DFT results

CuAl₂ (θ phase) (211) twin boundary with Ti on Al sites, substituting on the most compressed Al site, one solute atom per 0.74 nm²; DFT-r2SCAN (remark: not checked against measurements); segregation energy from substitutional solution in the CuAl₂ bulk (negative when the solute is bound): 0.19 eV